DFT results

ωB97M-V//r2SCAN+rVV10 gives clean monoclinic ZrO₂(001) substrate after OH adsorption (undissociated, 0.93 molecules/nm²) (remark: not checked against measurements; the surface is metastable, as it has a lower form; a bond of the surface opens) an adsorption energy (negative if bound) of -2.40 eV.
rev-vdW-DF2 predicts that Ru(dmbd)(CO)3 adsorbed on Ru(10-15) precovered with 5.9 NH per nm² (1.69 nm² cell, dmbd: 2,3-dimethylbutadiene) (remark: this method missed its lab check on clean surfaces; the layer rearranges into a higher form than its reference, and a lower one may exist; an adsorbed state may be short-lived; the search may have missed a lower arrangement of the layer) has an adsorption energy (negative if bound) of -3.04 eV.
r2SCAN+rVV10//rev-vdW-DF2 predicts that AlH(CH₃)₂ on Al₃Ta(110) with Al termination and an Ta precoverage of 17.9 per nm² (surface cell area 1.4 nm²) (remark: the same calculation in rev-vdW-DF2 missed its lab check on clean surfaces; it may split as it lands) has an adsorption energy (negative if bound) of -4.23 eV and a change in adsorption energy from the clean surface (positive if weaker) of -2.27 eV.
rev-vdW-DF2 predicts that H₂O₂(ads) on Ir(111) at a preadsorbed hfac coverage of 1.9 nm⁻² (1.61 nm² cell, hfac: hexafluoroacetylacetonate) (remark: this method missed its lab check on clean surfaces; an adsorbed state may be short-lived) has an adsorption energy (negative if bound) of -0.88 eV.
ωB97M-V//r2SCAN+rVV10 predicts that SiH3(NMe2) adsorbed on bare tetragonal SrTiO3(001), SrO-ended (coverage 0.83 per nm², intact) (remark: not checked against measurements; the real surface's reconstruction is left out) has an adsorption energy (negative if bound) of -2.15 eV.
r2SCAN+rVV10//rev-vdW-DF2 predicts that SiH3Cl adsorbed on Ru/Si-terminated CsCl-type RuSi(110) precovered with 14.4 Si per nm² (0.97 nm² cell) (remark: the same calculation in rev-vdW-DF2 missed its lab check on clean surfaces) has an adsorption energy (negative if bound) of -0.32 eV.
rev-vdW-DF2 gives Rh(hfac)(CO)2 adsorbed on Rh(111) precovered with 11.4 Al per nm² (1.57 nm² cell, hfac: hexafluoroacetylacetonate) (remark: this method missed its lab check on clean surfaces; the surface itself rearranges; it may split as it lands; the layer has a lower arrangement that the search missed; the search may have missed a lower arrangement of the layer) an adsorption energy (negative if bound) of -5.37 eV.
r2SCAN+rVV10//rev-vdW-DF2 gives SiH₃Cl* on Si-terminated C54-TiSi₂(111) with 3.7 preadsorbed N(CH₃)₂* per nm² (surface cell area 1.36 nm²) (remark: the same calculation in rev-vdW-DF2 missed its lab check on clean surfaces; an adsorbed state may be short-lived; it may split as it lands) an adsorption energy (negative if bound) of -0.31 eV.